Ba7SrW8N24 (No. 1) / HSE06 / heat of formation: -0.59 eV per atom
YMn8Fe4 (No. 8) / r2SCAN / incompressibility: 81 GPa
Au2Ga2Sb (No. 164), (01-13) face / r2SCAN (remark: perhaps lowered by a distortion) / surface energy γ: 0.42 J/m²
Bi2MoO6 (Aea2), Cr on Bi's site / r²SCAN, against HSE06's band edges / donor ionization energy ΔED from the conduction band edge: 1.41 eV / min(ET − EV, EC − ET) for the deepest defect level: 1.41 eV / defect PL peak position: 0.76 eV / classical capture barrier height in the configuration coordinate diagram: 0.13 eV